Simulation summary

## InGaZnO4 (amorphous, low density, 5.53 g/cm³), O atom (bonded to 1 In and 2 Ga at 1.84 to 2.18 Å) (the lower in coupling of 2 such), undefected host, quenched structure no. 4
HSE06 on r2SCAN geometries results
remark: such values missed their lab check; a learned potential made the glass
¹⁷O NMR quadrupolar coupling parameter C_Q: 5.56 MHz